First-principles data

orthorhombic Hf0.5Zr0.5O2 sandwiched between two TiN(111) electrodes, added Si atom (bonded to 1 O at 1.76 Å, 2 Ti at 2.57 to 2.59 Å and 1 Zr at 2.81 Å; 2.1 Å into the orthorhombic Hf0.5Zr0.5O2 from the electrode's outer plane that the polarization points towards) at Si on Zr's site (2.1 Å into the orthorhombic Hf0.5Zr0.5O2 from the electrode's outer plane that the polarization points towards) in a stack / LAK ΔSCF on r²SCAN geometries (remark: atoms' shifts narrowly missed their lab check; one small model of the interface; includes a wider rearrangement of the stack; atoms move off their sites; the stack's own moments are left out; the oxide's binding energies are probably too high) / Fermi-level-referenced Si 2p binding energy (calibrated with one measured line) 99.69 eV
a-SiO2 between platinum (111) contacts, Si atom (bonded to 4 O at 1.61 to 1.62 Å; 4.3 Å into the amorphous SiO2 from the electrode's outer plane) in a stack / r²SCAN ΔSCF (remark: atoms' shifts narrowly missed their lab check; one small model of the interface; the stack has a lower, rebuilt form; the oxide's binding energies are probably too high) / Fermi-level-referenced Si 2p binding energy (calibrated with one measured line) 103.02 eV
Ru(0001)/a-SiO2/Ru(0001) stack with 1.1 extra O atoms per nm², Si atom (bonded to 3 O at 1.61 to 1.67 Å and 1 Si at 2.51 Å; 1.2 Å from the defect's centre; 3.5 Å into the amorphous SiO2 from the electrode's outer plane) at an O vacancy (3.8 Å into the amorphous SiO2 from the electrode's outer plane) in a stack / PBEsol ΔSCF on r²SCAN geometries (remark: atoms' shifts narrowly missed their lab check; one small model of the interface; the oxide's binding energies are probably too high) / Fermi-level-referenced Si 2p binding energy (calibrated with one measured line) 101.89 eV
amorphous Al2O3 capacitor with TaN(001) electrodes and 4.8 excess O atoms per nm², added Si atom (bonded to 4 O at 1.62 to 1.72 Å; 2.9 Å into the amorphous Al2O3 from the electrode's outer plane) at Si on Al's site (2.9 Å into the amorphous Al2O3 from the electrode's outer plane) in a stack / LAK ΔSCF on r²SCAN geometries (remark: atoms' shifts narrowly missed their lab check; one small model of the interface; the stack has a lower, rebuilt form; the oxide's binding energies are probably too high) / Fermi-level-referenced Si 2p binding energy (calibrated with one measured line) 103.68 eV